r2SCAN-D4/SMD//B3LYP-D4 gives the aqueous cleavage of the Si-Si bond of SiH2F-SiH3 (a cluster model of silicon) by water (helped by NH3) (3 further explicit waters, etchant at 1 mol/L, associative path) (remark: this method missed its lab check; the change with temperature is unreliable) a log10 of the Eyring rate per bond in s⁻¹ (80 °C, 1 mol/L of etchant) of 6.0.
r2SCAN-D4/SMD//B3LYP-D4 gives hydrolysis of the B-O bond in B(OH)2-OSi(OH)3 (a borosilicate glass cluster model) by water in aqueous solution (cluster-continuum, 1 added explicit waters, pure H2O, addition–elimination via an adduct) (remark: this method missed its lab check; the change with temperature is unreliable) a log10 of the Eyring rate per bond in s⁻¹ (80 °C, in pure water) of 1.1 and a log10 of the Eyring rate per bond in s⁻¹ (160 °C, in pure water) of 1.8.
LC-ωPBE-D3(BJ)/SMD//B3LYP-D4 gives the Si–N bond-breaking reaction between NH3 and Si(NHSiH3)3-NH2 (silicon nitride in the cluster approximation) under aqueous conditions (1 M etchant, 3 more waters treated explicitly, associative channel) (remark: this method missed its lab check; the change with temperature is unreliable; ωB97M-V's Si-N barriers are far below those from measured etch rates) a log10 of the Eyring rate per bond in s⁻¹ (80 °C, 1 mol/L of etchant) of 0.8.
LC-ωPBE-D3(BJ)/SMD//B3LYP-D4 gives HF2⁻-mediated Si–O bond scission in the SiO2 model cluster Si(OH)2F-OSiH3 in water (no added explicit water, 1 mol L⁻¹ etchant, associative reaction path) (remark: this method missed its lab check; the change with temperature is unreliable; with so few waters the barrier may be far off) a log10 of the Eyring rate per bond in s⁻¹ (80 °C, 1 mol/L of etchant) of 6.7.
PBE0-D3(BJ)/SMD//B3LYP-D4 gives the aqueous cleavage of the Si-H bond of Si(SiH3)(OH)2-H (a cluster model of silicon) by HF2⁻ with NH4⁺ (3 further explicit waters, etchant at 1 mol/L, its parts already together, associative path) (remark: this method missed its lab check; the change with temperature is unreliable) a log10 of the Eyring rate per bond in s⁻¹ (80 °C, 1 mol/L of preassociated etchant) of 3.0.
DLPNO-CCSD(T)/CBS//B3LYP-D4 plus ωB97M-V/SMD solvation gives cleavage of SiH(NH2)2-H at its Si-H bond by the HF2⁻ anion in water, a cluster model of hydrogen-rich nitride or polysilazane (1 M etchant, 3 more waters treated explicitly, associative channel) (remark: this method missed its lab check; the change with temperature is unreliable; probably overstates the barrier, as another protonated group would leave first) a log10 of the Eyring rate per bond in s⁻¹ (80 °C, 1 mol/L of etchant) of -1.8.
PBE0-D3(BJ)/SMD//B3LYP-D4 predicts that aqueous W-O scission with H3PO4 as the etching species (WO2(OH)-OWO2OH cluster for WO3) (microsolvated with 1 extra explicit H₂O, c(etchant) = 1 mol L⁻¹, new group adds to the metal first) (remark: this method missed its lab check; the change with temperature is unreliable; the metal has fewer neighbors than in many solids, so may react far more easily than its film; the metal may hold too few waters; ωB97M-V's barriers on metals are below measured ones; forms with a further bridge, which can be much lower, were left out) has a log10 of the Eyring rate per bond in s⁻¹ (80 °C, 1 mol/L of etchant) of 7.6 and a log10 of the Eyring rate per bond in s⁻¹ (160 °C, 1 mol/L of etchant) of 8.6.
ωB97M-V/C-PCM//B3LYP-D4 predicts that the aqueous-phase hydrolysis of the Si-O linkage by water in the Si(OSiH3)(OH)2-OSiH3 cluster representing SiO2 (cluster-continuum, 1 added explicit waters, pure H2O, addition–elimination via an adduct) (remark: this method missed its lab check; the change with temperature is unreliable) has a log10 of the Eyring rate per bond in s⁻¹ (80 °C, in pure water) of -5.3 and a log10 of the Eyring rate per bond in s⁻¹ (160 °C, in pure water) of -3.7.
r2SCAN-D4/SMD//B3LYP-D4 predicts that the reaction in which H2O2 in water oxidizes the aluminum–antimony bond of the AlSb model cluster AlCl2(H2O)-SbH2 (multistep oxidation in 1 M etchant with 3 extra explicit solvent waters) (remark: this method missed its lab check; the change with temperature is unreliable; the metal has fewer neighbors than in many solids, so may react far more easily than its film; the metal may hold too few waters; ωB97M-V's barriers on metals are below measured ones) has a log10 of the Eyring rate per bond in s⁻¹ (80 °C, 1 mol/L of etchant) of 9.4.
r2SCAN-D4/SMD//B3LYP-D4 predicts that the aqueous cleavage of the Si-N bond of Si(OSi(OH)3)(OH)2-NHSiH3 (a cluster model of nitride with silica on it) by H2F3⁻ (3 further explicit waters, etchant at 1 mol/L, associative path) (remark: this method missed its lab check; the change with temperature is unreliable; ωB97M-V's Si-N barriers are far below those from measured etch rates) has a log10 of the Eyring rate per bond in s⁻¹ (80 °C, 1 mol/L of etchant) of 7.7.
ωB97M-V/SMD//B3LYP-D4 gives aqueous-phase scission of the indium–nitrogen bond in In(OH)F(H2O)-NHIn(OH)2(H2O) (a molecular model for InN) by the F⁻ ion (3 extra explicit H2O, [etchant] = 1 M, incoming ligand coordinates to the metal first) (remark: this method missed its lab check; the metal has fewer neighbors than in many solids, so may react far more easily than its film; the metal may hold too few waters; ωB97M-V's barriers on metals are below measured ones; forms with a further bridge, which can be much lower, were left out) a log10 of the Eyring rate per bond in s⁻¹ (25 °C, 1 mol/L of etchant) of 0.6.
ωB97M-V/C-PCM//B3LYP-D4 predicts that the aqueous cleavage of the Hf-O bond of Hf(OH)3-OHf(OH)3 (a cluster model of HfO2) by HF (4 further explicit waters, etchant at 1 mol/L, a path on which the metal first binds the new group) (remark: this method missed its lab check; the change with temperature is unreliable; the metal has fewer neighbors than in many solids, so may react far more easily than its film; the metal may hold too few waters; ωB97M-V's barriers on metals are below measured ones; forms with a further bridge, which can be much lower, were left out) has a log10 of the Eyring rate per bond in s⁻¹ (80 °C, 1 mol/L of etchant) of 2.9.
r2SCAN-D4/SMD//B3LYP-D4 predicts that the aqueous cleavage of the Si-Ge bond of SiH3-GeH3 (a cluster model of SiGe) by F⁻ with NH4⁺ (3 further explicit waters, etchant at 1 mol/L, its parts already together, associative path) (remark: this method missed its lab check; the change with temperature is unreliable; ωB97M-V's barriers for Ge and SiGe are far above those from measured etch rates) has a log10 of the Eyring rate per bond in s⁻¹ (80 °C, 1 mol/L of preassociated etchant) of 0.6.
ωB97M-V/C-PCM//B3LYP-D4 gives the Si(NH2)3-NH2 + H3O⁺ acid hydrolysis reaction in water (Si–N cleavage, silicon nitride cluster model) (no added explicit water, 1 mol L⁻¹ etchant, associative reaction path) (remark: this method missed its lab check; the change with temperature is unreliable; with so few waters the barrier may be far off; ωB97M-V's Si-N barriers are far below those from measured etch rates) a log10 of the Eyring rate per bond in s⁻¹ (80 °C, 1 mol/L of etchant) of 4.0 and a log10 of the Eyring rate per bond in s⁻¹ (160 °C, 1 mol/L of etchant) of 5.4.
r2SCAN-D4/SMD//B3LYP-D4 predicts that Si–O bond cleavage in SiF3-OGa(OH)2(H2O) (gallium silicate cluster model) by OH⁻ in aqueous solution (1 M etchant, 3 more waters treated explicitly, associative channel) (remark: this method missed its lab check; the change with temperature is unreliable; the vibrations don't confirm a saddle; the metal has fewer neighbors than in many solids, so may react far more easily than its film; the metal may hold too few waters; forms with a further bridge, which can be much lower, were left out) has a log10 of the Eyring rate per bond in s⁻¹ (80 °C, 1 mol/L of etchant) of 8.4.
ωB97M-V/C-PCM//B3LYP-D4 predicts that aqueous acid attack by H3O⁺ on cluster-modeled SiO2 (Si(OSiH3)F2-OSiH3) with hydrolytic Si-O bond rupture (1 M etchant, 6 more waters treated explicitly, associative channel) (remark: this method missed its lab check; the change with temperature is unreliable; probably too high, as the hydronium must stay beside the bond) has a log10 of the Eyring rate per bond in s⁻¹ (80 °C, 1 mol/L of etchant) of 0.2 and a log10 of the Eyring rate per bond in s⁻¹ (160 °C, 1 mol/L of etchant) of 0.4.
PBE0-D3(BJ)/SMD//B3LYP-D4 gives the oxidation of the Si–H bond in the silicon cluster model Si(SiH3)3–H by aqueous HOCl (one-step oxidation pathway at c_etchant = 1 M, model with 3 additional explicit H₂O) (remark: this method missed its lab check; the change with temperature is unreliable; only the oxidant's O transfer was searched, and its Cl transfer may be much faster) a log10 of the Eyring rate per bond in s⁻¹ (80 °C, 1 mol/L of etchant) of -5.3.
PBE0-D3(BJ)/SMD//B3LYP-D4 gives the aqueous cleavage of the Sc-O bond of ScF2(H2O)-OSc(OH)2(H2O) (a cluster model of Sc2O3) by HF (3 further explicit waters, etchant at 1 mol/L, a path on which the metal first binds the new group) (remark: this method missed its lab check; the change with temperature is unreliable; the metal has fewer neighbors than in many solids, so may react far more easily than its film; the metal may hold too few waters; ωB97M-V's barriers on metals are below measured ones; forms with a further bridge, which can be much lower, were left out) a log10 of the Eyring rate per bond in s⁻¹ (80 °C, 1 mol/L of etchant) of 7.4.
PBE0-D3(BJ)/SMD//B3LYP-D4 gives HF attack with Si–N bond breaking at the Si(OH)2-NH site of a Si(OH)2NH(SiH2NH) ring cluster representing silicon nitride in aqueous medium (3 more waters included explicitly, 1 mol dm⁻³ etchant, proceeds directly with no adduct) (remark: this method missed its lab check; the change with temperature is unreliable; ωB97M-V's Si-N barriers are far below those from measured etch rates) a log10 of the Eyring rate per bond in s⁻¹ (80 °C, 1 mol/L of etchant) of 7.3.
PBE0-D3(BJ)/SMD//B3LYP-D4 gives OH⁻-mediated Si–O bond scission in the SiO2 model cluster SiF3-OSi(OH)3 in water (1 M etchant, 4 more waters treated explicitly, associative channel) (remark: this method missed its lab check; the change with temperature is unreliable) a log10 of the Eyring rate per bond in s⁻¹ (80 °C, 1 mol/L of etchant) of 2.9.
LC-ωPBE-D3(BJ)/SMD//B3LYP-D4 predicts that aqueous H2O2/HF oxidation of the corner Si(OH)-Si bond on an H-terminated Si10 cage representing Si(111) (multi-step oxidation pathway, 3 extra explicit waters, 1 mol L⁻¹ pre-associated etchant) (remark: this method missed its lab check; the change with temperature is unreliable) has a log10 of the Eyring rate per bond in s⁻¹ (80 °C, 1 mol/L of preassociated etchant) of -7.1.
LC-ωPBE-D3(BJ)/SMD//B3LYP-D4 predicts that Si(CH3)(OH)2–OSiH3 + H3PO4 (aqueous Si–O cleavage, low-k organosilicate cluster model) (etchant 1 mol dm⁻³, 1 additional explicit solvent water, associative mechanism) (remark: this method missed its lab check; the change with temperature is unreliable) has a log10 of the Eyring rate per bond in s⁻¹ (80 °C, 1 mol/L of etchant) of -2.2 and a log10 of the Eyring rate per bond in s⁻¹ (160 °C, 1 mol/L of etchant) of -1.1.
ωB97M-V/C-PCM//B3LYP-D4 gives HF attack, with H3O⁺, on the Si-Si bond of SiHF-Si in water, at an edge site of a ten-atom Si cluster capped with H that models a Si(100) surface (reactants plus 3 explicit H2O, preformed etchant complex conc. 1 M, associative mechanism) (remark: this method missed its lab check; the change with temperature is unreliable; B3LYP-D4 and ωB97M-V disagree, so the saddle may be misplaced) a log10 of the Eyring rate per bond in s⁻¹ (80 °C, 1 mol/L of preassociated etchant) of -6.7.
PBE0-D3(BJ)/SMD//B3LYP-D4 predicts that the aqueous oxidation of the Ge-Si bond of GeH2F-SiH3 (a cluster model of SiGe) by H2O2 (3 further explicit waters, etchant at 1 mol/L, multistep oxidation) (remark: this method missed its lab check; the change with temperature is unreliable; ωB97M-V's barriers for Ge and SiGe are far above those from measured etch rates) has a log10 of the Eyring rate per bond in s⁻¹ (80 °C, 1 mol/L of etchant) of -3.4.